Computed values

1. cubic diamond (C), point defect Hᵢ, charge 0, spin 1/2, about D3d symmetry, nucleus: C with 1 H at 1.13 Å and 3 C at 1.48 to 1.49 Å, with the most spin, mean of 2 alike: HSE smallest-magnitude principal value of the ¹³C hyperfine tensor 77.0 MHz, intermediate-magnitude principal value of the ¹³C hyperfine tensor 77.0 MHz, ¹³C hyperfine principal value Azz (largest in magnitude) 233 MHz, core-polarization contribution to the ¹³C isotropic hyperfine coupling constant -61.8 MHz
2. gaseous SiFI⁺, doublet, cation of: fluoroiodosilylene: ωB97X-D3(BJ) d(Si–F) 1.554 Å, d(Si–I) 2.329 Å, bond angle ∠(F–Si–I) 120 degrees
3. gas-phase dissociative ionization e⁻ + MoCl5(NHMe2) → MoCl5⁺ + HNMe2 + 2 e⁻: r2SCAN-D4//ωB97X-D3(BJ) (remark: not checked against measurements) thermodynamic threshold (T = 0 K) 10.01 eV
4. cyclo[CH2CHCHCHCHCH] adsorbed on Cu(111): rev-vdW-DF2 net atoms-in-molecules (AIM) charge of the adsorbate -0.23 e, adsorption-induced work function change at a coverage of one adsorbate per 0.9 nm² -0.97 eV, harmonic ν_max of the adsorbate 3079 1/cm
5. Mg-Ti co-doped wurtzite Al₀.₆₇Sc₀.₃₃N with 4.17% Mg and 4.17% Ti on the cation sites, σ = 0, single SQS configuration, Al₂₈Sc₁₆Ti₂Mg₂N₄₈: r²SCAN (remark: not checked against measurements) a 3.287 Å, unit-cell parameter c 5.008 Å
6. lone platinum adatom on otherwise adsorbate-free β-Si₃N₄(0001): r2SCAN+rVV10 (remark: the surface is metastable, as it has a lower form) minimum adatom–N distance in the ground-state adsorption geometry 2.14 Å, adatom height at the lowest-energy site, relative to the outermost atom of the clean surface 0.17 Å, Bader charge at the lowest-energy site -0.15 e, absolute Hirshfeld spin moment of the adatom at its most stable site 0.00 Bohr magnetons
7. amorphous indium gallium oxide with an atomic In:Ga ratio of 2:1, Ga atom (bonded to 4 O; 3.43 Å from the defect) at an O vacancy (charge +2; the missing O was bonded to 2 In and 2 Ga; nearest metals Ga at 2.2 Å, In at 2.6 Å, In at 2.7 Å, Ga at 2.7 Å and Ga at 3.4 Å): LAK on r2SCAN geometries (remark: such values missed their lab check; a learned potential made the glass) ⁷¹Ga quadrupolar coupling constant C_Q 13.5 MHz
8. clean Ru(0001), surface Ru atom (bonded to H and 9 Ru; level with the adsorbate-free surface's top heavy atom) beside reacted Hf(MeCp)2Me(OMe) (split into C13H17HfO (on Ru) and CH3 (on Ru)), adsorbed at an areal density of 0.63/nm²: r2SCAN+rVV10 (remark: other products may be lower) internuclear distance of the ruthenium-hydrogen bond 2.04 Å, lower end of the Ru–Ru bond-length range 2.57 Å, longest Ru–Ru bond 2.78 Å
9. oxygen vacancy (V_O) with adjacent aluminum-for-hafnium substitution (2 Al for 2 Hf) near the interface of amorphous In₂O₃ with amorphous HfO₂, 0.0 Å deep in a-HfO₂, measured from interface 1: HSE (remark: one site in one model; this method missed its lab check) isotropic O-17 hyperfine coupling constant of the atom with the largest spin density, charge state +1 -55.4 MHz
10. β-Ga2O3 (C2/m), N on O's site next to N on O's site, charge -1, spin 1/2, on the O site with 3 Ga at a mean 1.87 Å and the O site with 3 Ga at a mean 1.87 Å, about C2h symmetry, nucleus: O with 3 Ga at 1.82 to 1.94 Å, 3.07 Å from the atom with the most spin, mean of 4 alike: HSE (remark: this charge is never the stable one) a_iso(¹⁷O) 1.11 MHz, anisotropic ¹⁷O hyperfine coupling constant b (A∥ = a + 2b) 0.10 MHz, ¹⁷O quadrupolar coupling constant CQ 6.59 MHz, η_EFG 0.13, atomic spin population (Voronoi partitioning) -0.001 electrons
11. AlAs, point defect Cl_As, atoms exchanged with reservoirs of the pure elements: HSE (remark: not checked against measurements) defect formation energy with EF halfway between the VBM and CBM 1.09 eV, defect charge state q (EF at midgap) 2 e, defect formation energy ΔHD,q (q = +2, EF = EV) -1.00 eV, defect formation energy ΔHD,q (q = 0, EF = EV) 1.92 eV
12. elementary step SiH₃CH₂CHCH₂* → CH₂CHCH₂* + SiH₃* on Si-terminated RhSi(011) in the MnP structure (b < a < c setting): r2SCAN+rVV10//rev-vdW-DF2 (remark: not checked against measurements) energy change of the surface reaction, each species adsorbed on its own -1.10 eV
13. the gas-phase dissociative ionization e⁻ + Ir(thd)(CO)2 → Ir(CO)2⁺ + thd + 2 e⁻, thd: 2,2,6,6-tetramethyl-3,5-heptanedionato: B2GP-PLYP-D3(BJ)//ωB97X-D3(BJ) (remark: not checked against measurements; a ground state's spin is unsure) thermodynamic threshold (T = 0 K) 13.44 eV
14. gas-phase reaction Pt(CH3)2(cod) → Pt(CH3)2 + cod, cod: 1,5-cyclooctadiene: a collision-limit estimate on ωB97M-V//PBE0-D3(BJ) with Lindemann falloff (remark: not checked against measurements) upper bound on the rate constant as log10(k/s⁻¹), 300 °C, 100 Pa N₂ -0.9
15. Si₅₂N₅₆H₁₆ model of Si-rich a-SiN:H with 13% hydrogen content, reaction Si-N + H2O → Si-OH + H-N of one molecule with one Si-N bond, at one 1.81 Å bond picked for a low product, with the attacked Si bonded to 1 H, 2 N and 1 Si, and the leaving N to 3 Si at angles of 107° and 133° to the bond: transition-state theory on r2SCAN+rVV10 (remark: not checked against measurements; the glass is a bond-switching model; may be several orders of magnitude too high; no tunnelling or back reaction) decadic logarithm of the rate coefficient in s⁻¹ for a molecule in the site neighbouring the bond at 25 °C -4.2
16. Al₂MgO₄ spinel, point defect As_Al: HSE (remark: a further charge may be stable) upper limit of the stable charge-state range 2 e, lowest stable net charge -4 e
17. Ca-Hf co-doped wurtzite GaN with 16.7% Ca and 16.7% Hf on the cation sites, (0001) film, 0% biaxial strain, one Ga₃₂Ca₈Hf₈N₄₈ SQS: GGA-PBEsol (remark: not checked against measurements) kt² 6.8 %
18. the gas-phase reaction ZnCl(O2CH) → ZnHCl + CO2: PBE0-D3(BJ) transition-state imaginary wavenumber (magnitude) 481 1/cm, internuclear distance of the partially broken C-H bond in the activated complex 1.477 Å, internuclear distance of the partially broken Zn-O bond in the activated complex 3.406 Å, length of the incipient Zn-H bond at the first-order saddle point 1.668 Å
19. SiO₂(101) (α-cristobalite, single SiOH: 4.9 nm⁻²), Cl atom (in C2H6ClSi; bonded to Si; accepting 2 H bonds from O) of the adsorbed product of the step O-H* + SiMe3Cl → O-SiMe2Cl* + CH4, adsorbed at an areal density of 0.61/nm²: r2SCAN ΔSCF on r2SCAN+rVV10 geometries (remark: its lab check passed, but had no case like this; the product may have lower forms) Cl 2p3/2 binding energy (referenced to the vacuum level of the adsorbate-free surface, calibrated to one measured line) 205.89 eV
20. ZrO2 (P42/nmc), interstitial Mn: r²SCAN (remark: a lower state may be missing; this charge state isn't settled) m_loc(Mn), q = -1, PAW-sphere projection 2.87 Bohr magnetons
21. H penetration into Ir(111), hydrogen coverage 1.7 nm⁻², from the most favorable site on the surface to the most favorable one at most 2.15 Å beneath it, neglecting quantum tunneling: rev-vdW-DF2 + harmonic transition-state theory base-10 logarithm of the rate constant in s⁻¹ at 200 °C -5.2, base-10 logarithm of the rate constant in s⁻¹ at 300 °C -2.1, base-10 logarithm of the rate constant in s⁻¹ at 400 °C 0.1
22. gas-phase reaction Al(CH3)BrCl → Al(CH3)Br + Cl: r2SCAN-D4//PBE0-D3(BJ) (remark: not checked against measurements) ΔH_rxn at 298 K 485.5 kJ mol⁻¹
23. CH₃CH* + O* → CH₃C* + OH* step on the (0001) surface of Co: optB88-vdW//rev-vdW-DF2 (remark: the same calculation in rev-vdW-DF2 missed its lab check) activation energy relative to the separately adsorbed reactants 1.09 eV
24. amorphous LaAlO₃ network, reaction La-O + HF → La-F + H-O of one molecule with one La-O bond, lowest among the bonds of this kind examined: r2SCAN+rVV10 (remark: this method missed its lab check on reaction energies; a learned potential made the glass; the search is unsure in glasses with a metal; the attacked bond doesn't fully break) reaction energy ΔE referenced to the isolated molecule and the bare glass, negative if favorable -2.62 eV
25. gaseous WMe, name: methyltungsten: ωB97M-V//ωB97X-D3(BJ) (remark: not checked against measurements) ionization energy without geometry relaxation 7.40 eV, IE_ad 7.29 eV, vertical electron affinity 0.89 eV, electron affinity E(optimized neutral) − E(optimized anion) 0.91 eV, vertical detachment energy of the anion 0.90 eV
26. amorphous oxide with a metal composition of In:Ga:Zn = 2:1:1, O atom (bonded to 3 In and 1 Zn; 3.50 Å from the defect) at an O vacancy (charge +2; the missing O was bonded to 2 In, 1 Ga and 1 Zn; nearest metals Zn at 2.2 Å, Ga at 2.4 Å, In at 2.4 Å, In at 2.6 Å and Zn at 3.5 Å): r²SCAN (remark: such values missed their lab check; a learned potential made the glass; the sign means little, as η is near 1) C_Q (e²qQ/h) of ¹⁷O 1.49 MHz, quadrupolar asymmetry 0.97
27. CH₃NH₂* → CH₃* + NH₂* on Ni/Si-terminated NiSi(111): RPBE//rev-vdW-DF2 (remark: not checked against measurements) energy change of the surface reaction, each species adsorbed on its own -1.11 eV
28. amorphous oxide with a metal composition of In:Ga:Zn = 3:1:2, O atom (bonded to 2 In and 1 Zn; 3.06 Å from the defect) at interstitial H (charge -1; as a hydroxyl; nearest metals Ga at 2.5 Å, In at 2.8 Å, Zn at 2.8 Å, Zn at 3.2 Å and Ga at 3.3 Å): HSE06 on r2SCAN geometries (remark: such values missed their lab check; a learned potential made the glass; it may ionize in a larger cell; metals trap two of the electrons, and in HSE06 such forms are almost never as stable as charge +1) C_Q (e²qQ/h) of ¹⁷O -5.31 MHz
29. gas-phase dissociation RhCp(CO)(OH2) → RhCp(CO) + H2O: B2GP-PLYP-D3(BJ)//ωB97X-D3(BJ) (remark: not checked against measurements; a ground state's spin is unsure) D_0 0.79 eV
30. dangling bond of a carbon antisite (top-layer silicon site, bonded to three carbon atoms) near the polar-face 4H-SiC–SiO₂ interface of model 4, 1.1 Å deep in 4H-SiC, interface 1, Si-face (0001) 4H-SiC/SiO₂: r²SCAN (remark: one site in one model; the same calculation in HSE06 failed its lab check) effective U for charge state 0 1.83 eV
31. C15 Ir₂La, r2SCAN-relaxed structure: HSE resistivity–mean free path product, constant-λ approximation 30.7 ×10⁻¹⁶ Ω m²
32. 4H-CSi (P6₃mc, no. 186), Hᵢ–Si_C pair, 4H polytype, charge -1, Cs symmetry, local vibrational mode: the highest of 3, mainly a stretch of Si-H: r²SCAN change in harmonic wavenumber upon deuteration at the defect's H site -547.6 1/cm, H/D wavenumber ratio in the harmonic approximation on deuteration of the defect 1.396